DFT results

CuAlTe2 (space group I-42d), (110) surface
functional: r²SCAN+rVV10
surface formation energy: 0.52 J m-2

Cd4SrLi (space group P6/mmm, no. 191), (11-24) surface
functional: DFT (r2SCAN)
surface formation energy: 0.65 J m-2

Hg2CuBSe4 (space group I-42m, no. 121), (102) surface
functional: r²SCAN+rVV10
surface formation energy: 0.32 J m-2

Au2BaGeSe4 (space group I222, no. 23), (001) surface
functional: DFT (r2SCAN)
surface formation energy: 0.29 J m-2

double perovskite UNiSr2O6, (10-2) surface
functional: r²SCAN+U
surface formation energy: 1.04 J m-2

Ir2Nb (space group I4_1/amd, no. 141), (114) surface
functional: DFT (r2SCAN)
surface formation energy: 2.69 J m-2

HoPt4B (space group P6/mmm), (0001) surface
functional: DFT (r2SCAN)
surface formation energy: 1.59 J m-2

ZrSrO3 (space group Cmcm, no. 63), (100) surface
functional: DFT (r2SCAN)
surface formation energy: 1.25 J m-2

SnCdSbP (space group Cc, no. 9), (010) surface
functional: DFT (r2SCAN)
surface formation energy: 0.53 J m-2

Ca3ZnO (space group Imma), (001) surface
functional: DFT (r2SCAN)
surface formation energy: 0.72 J m-2

Pr2Er3Se6 (space group C2/m), (131) surface
functional: r²SCAN+rVV10
surface formation energy: 0.69 J m-2

kesterite SnBeCu2S4, (123) surface
functional: r²SCAN+rVV10
remark: may be polar
surface formation energy: 0.74 J m-2